DFT results

* rhombohedral LaCeNi2O6 (space group R32, rhombohedral): MS0 (remark: doubtful: the cell and its end members may not have kept one structure) mixing energy relative to LaNiO3 and CeNiO3 in the R-3c structure 35.22 meV/atom
* tetragonal Hf4Ru (space group I4/m, tetragonal): optPBE-vdW mean density of states in a window of roughly ±0.2 eV centred on EF 1.116 states/eV per atom
* trigonal Th2N2Se (space group P-3m1, trigonal), uniaxial strain ε = -1% along [1-100]: GGA-PBEsol (remark: without LO-TO splitting) maximum zone-center phonon frequency (no LO-TO splitting) 482 cm-1
* trigonal Sn2Sb2Te5 (space group P-3m1, trigonal): r2SCAN+rVV10 calculated lowest direct band-gap energy E_dir 0.395 eV
* hexagonal TaMoN2 (space group P-6, hexagonal): PET-OMat-S (machine-learned potential) Voigt–Reuss–Hill shear modulus 122.9 GPa, isotropic Young's modulus in the Voigt–Reuss–Hill (VRH) scheme 327.2 GPa, stiffness matrix element C11 456.8 GPa, stiffness matrix element C12 281.4 GPa, stiffness matrix element C13 203.8 GPa, stiffness matrix element C33 621.2 GPa
* trigonal SrLaAg2Sn2 (space group P-3m1, trigonal): GGA-PBEsol (remark: without LO-TO splitting) maximum zone-center phonon frequency (no LO-TO splitting) 162 cm-1
* CaZnIn (space group I4/mmm): HSE mean density of states in a window of roughly ±0.2 eV centred on EF 0.383 states/eV per atom
* trigonal MgZn5Te6 (space group P3m1, trigonal): GGA-PBEsol calculated lowest direct band-gap energy E_dir 1.258 eV
* YSn (space group Cmcm): r²SCAN frequency of the lowest Γ-point optical mode (negative values denote imaginary frequencies) 72.30 cm-1
* monoclinic TaNbAsP (space group Cm, monoclinic): WC calculated electronic band gap 0.0 eV
* trigonal Pb2ZnSSe2 (space group P3m1, trigonal): r2SCAN+rVV10+SOC volume 30 Å3/atom
* tetragonal BaAuGaGe2 (space group I-4m2, tetragonal): HSEsol mean density of states in a window of roughly ±0.2 eV centred on EF 0.219 states/eV per atom
* tetragonal ZrVW (space group P4/nmm, tetragonal): GGA-PBEsol bulk resistivity at room temperature 44 uOhm cm
* NaSbTe2 (space group R3m): PET-OMat-S (machine-learned potential) stiffness matrix element C44 7.13 GPa, Poisson's ratio (Hill) 0.326, speed of sound (longitudinal, polycrystalline) 2.995 km s⁻¹, polycrystalline shear wave velocity 1.521 km s⁻¹, θD from the mean sound velocity 158.3 K
* monoclinic Nb4Au (space group C2/m, monoclinic): GGA-PBEsol θD from the mean sound velocity 296.9 K
* tetragonal SrCa3Zn2 (space group P4mm, tetragonal): GGA-PBEsol volume 30 Å3/atom